Calculated properties

With DFT-r2SCAN, we obtain for an O atom (bonded to 1 In, 2 Ga and 1 Zn; 3.36 Å from the defect) at an O vacancy holding one H (charge +1; as H on metal; the missing O was bonded to 1 In, 1 Ga and 2 Zn; nearest metals Ga at 2.0 Å, Zn at 2.2 Å, Zn at 2.4 Å, In at 3.0 Å and Ga at 3.1 Å) in non-crystalline InGaZnO4 (remark: not checked against measurements; a learned potential made the glass; without the cell's charged background, about 0.2 eV higher per unit of positive charge; with the core hole its sign may differ) an initial-state O 1s core-level binding energy shift relative to the O average in the defect-free film of 0.96 eV and an initial-state O 1s core-level binding energy shift relative to the same atom in the defect-free structure of 0.51 eV.

With DFT-r2SCAN, we obtain for an O atom (bonded to 4 Zn; 3.40 Å from the defect) at an O vacancy (charge +2; the missing O was bonded to 4 Zn; nearest metals Zn at 2.1 Å, Zn at 2.5 Å, Zn at 2.6 Å, Zn at 2.7 Å and Zn at 3.7 Å) in non-crystalline In-Zn oxide of metal composition In:Zn = 1:5 (remark: not checked against measurements; a learned potential made the glass; includes a lasting rearrangement of the glass; without the cell's charged background, about 0.2 eV higher per unit of positive charge; with the core hole its sign may differ) an initial-state O 1s core-level binding energy shift relative to the O average in the defect-free film of 0.47 eV and an initial-state O 1s core-level binding energy shift relative to the same atom in the defect-free structure of 0.40 eV.

With DFT-r2SCAN, we obtain for an O atom (bonded to 2 In and 2 Zn; 2.56 Å from the defect) at an O vacancy holding two H (charge +2; as one H on metal and a hydroxyl; the missing O was bonded to 1 In, 1 Ga and 2 Zn; nearest metals In at 1.8 Å, Zn at 2.0 Å, Zn at 2.2 Å, Ga at 2.4 Å and Zn at 3.6 Å) in In-Ga-Zn oxide (amorphous, 2:1:1 metal atomic ratio) (remark: not checked against measurements; a learned potential made the glass; without the cell's charged background, about 0.2 eV higher per unit of positive charge; with the core hole its sign may differ) an initial-state O 1s core-level binding energy shift relative to the O average in the defect-free film of 0.26 eV and an initial-state O 1s core-level binding energy shift relative to the same atom in the defect-free structure of 0.39 eV.